First-principles data

Compound; Method; Remark; 300 °C reverse rate constant per site at unit coverages, log10(k/s⁻¹)
reaction PH* → H* + P* on Mo/N-terminated β-Mo2N(001); harmonic transition-state theory on r2SCAN+rVV10//rev-vdW-DF2; "the same calculation in rev-vdW-DF2 missed its lab check on barriers; the saddle is mainly another motion than the bond's breaking"; 5.2